{"formula": "ordered GaTe0.5Se0.5", "sg": "P6_3mc", "case": "ultrathin sheet, 3 monolayers", "xc": "PET-OMat-S+D3(BJ) (machine-learned potential)", "cleaving energy [J/m2]": 0.3}
{"formula": "Ta2Nb3VN6", "sg": "P3", "xc": "LDA", "average volume per atom [Å3/atom]": 11}
{"formula": "rhombohedral MoB2(11-20) surface", "case": "t_film = 7.5 Å", "expt.": "bulk MoB2 (phase not stated): band gap = 0 eV (a metal, no gap)", "xc": "LDA", "calculated VBM–CBM gap [eV]": 0.0}
{"formula": "Bi2Pt2YGd", "sg": "R3m", "case": "Sr_Y center, 1 in every 4 substituted", "xc": "PBEsol", "lattice parameter along the a axis [Å]": 4.738, "unit cell dimension c [Å]": 23.22, "mean distance between the dopant and its 4 nearest neighbours [Å]": 3.011, "relative change in volume per atom [%]": 1.588}
{"formula": "CdGeN2", "case": "(11-20)-cut slab, around 8 Å in thickness, indices relative to the ordered structure's axes, outermost Cd exchanged for Pb", "xc": "HSEsol", "calculated minimum direct band gap [eV]": 1.447}
{"formula": "YKS2(11-20) surface", "sg": "R-3m", "case": "t_film = 8.1 Å", "xc": "r²SCAN+D3(BJ)", "γ_surf [J/m2]": 0.9}
{"formula": "Pb3SnSe4", "sg": "Pm-3m", "xc": "PET-OMAD-S (machine-learned potential)", "remark": "doubtful: the cell and its end members may not have kept one structure", "ΔH_mix relative to SnSe (Fm-3m) and PbSe (Fm-3m) [meV/atom]": 2.930}
{"formula": "AlBNAs", "sg": "Cm", "case": "(010) surface, 3.9 Å film", "xc": "LDA", "electronic DOS in a window of about ±0.2 eV centered on the Fermi energy [states/eV per atom]": 0.441}
{"formula": "Pb3Ba(0001) surface", "sg": "R-3m", "case": "t_film = 22.6 Å", "xc": "r2SCAN", "electronic DOS in a window of about ±0.2 eV centered on the Fermi energy [states/eV per atom]": 0.440}
{"formula": "Ag2Na3Cl5(010) surface", "sg": "Immm", "case": "t_film = 11.0 Å", "xc": "PBE+D3(BJ)", "ionization potential [eV]": 5.1}
{"formula": "Ni(001) surface", "sg": "Fm-3m", "case": "t_film = 10.4 Å", "xc": "revPBE", "electronic DOS in a window of about ±0.2 eV centered on the Fermi energy [states/eV per atom]": 1.627, "near-EF spin polarization [%]": -80.57, "largest local magnetic moment (spin contribution) [μB]": 0.767}
{"formula": "Lu2Si2O7", "sg": "C2/m", "case": "(110) surface, 5.3 Å film", "xc": "MACE-MPA-0 (machine-learned potential)", "γ_surf [J/m2]": 1.2}